{"compound": "MgBe7Te8", "space_group": "C2", "system": "gap: HSE06, wavelength: 635, thickness: 500", "method": "r2SCAN with spin-orbit coupling, by independent particles and with the shift to HSE06's gap", "variation of the optical absorption onset with polarisation (SOC included) [eV]": 0.03, "absorption coefficient α at λ = 635 nm (SOC included) [per μm]": 0, "upper limit of solar power conversion efficiency (PCE) for a 500 nm film with SOC included [%]": 1.1, "IPA optical dielectric constant including spin-orbit interaction": 6.64}
{"compound": "Cd17Ge2Te17", "space_group": "Pmm2, No. 25", "system": "gap: HSE06, wavelength: 589, thickness: 500", "method": "r2SCAN with spin-orbit coupling, by independent particles and with the shift to HSE06's gap", "variation of the optical absorption onset with polarisation (SOC included) [eV]": 0.07, "upper limit of solar power conversion efficiency (PCE) for a 500 nm film with SOC included [%]": 23.8, "IPA optical dielectric constant including spin-orbit interaction": 8.26}